AM05 predicts that β-TiIr (Pm-3m, No. 221) (at 12 GPa) has a reflectance at 589 nm of 44.73 %, a n(589 nm) of 3.642, an extinction coefficient at 589 nm of 2.193, a n(193 nm) of 1.073 and an extinction coefficient at 193 nm of 2.789.
GGA-PBEsol gives Ir2HgGa (P42/mmc, No. 131) (remark: doubtful) a reflectance at 589 nm of 51.13 %, a n(589 nm) of 3.073, an extinction coefficient at 589 nm of 2.926 and a n(193 nm) of 2.203.
GGA-PBEsol predicts that CaCdCu4O6 (Pmm2, No. 25) ((001) biaxial strain, ε = -0.5%) has a reflectance at 589 nm of 25.01 %, a n(589 nm) of 1.897, an extinction coefficient at 589 nm of 1.314, a n(193 nm) of 1.747 and an extinction coefficient at 193 nm of 1.089.
DFT-LDA predicts that TaCoSi (P-42m, No. 111) has a reflectance at 589 nm of 47.77 %, a n(589 nm) of 4.623, an extinction coefficient at 589 nm of 1.947 and an extinction coefficient at 193 nm of 2.699.